Calculated properties

r2SCAN+rVV10 run on SiH2(NEt2)2 adsorbed on Ru(0001), with a quarter layer of O in hcp hollows (2×2), associative (non-dissociative) adsorption at 0.57 nm⁻² (remark: partly dissociated, with a bond stretched by over 18%; at best metastable, as a reacted form is lower in r2SCAN+rVV10; a bond of the surface opens) finished: q_ads (Bader, net) = 0.46 e, change in work function on adsorption (ΔΦ) = -1.14 eV
r2SCAN+rVV10 run on tricarbonyl(2,3-dimethylbutadiene)ruthenium adsorbed on amorphous Si3N4 with 4.3 NH2 and 4.3 NH per nm², associative (non-dissociative) adsorption at 0.86 nm⁻² (remark: one small patch, and a learned potential made the glass; the surface is metastable, as it has a lower form) finished: q_ads (Bader, net) = -0.03 e, adsorption-induced vacuum level shift = 0.29 eV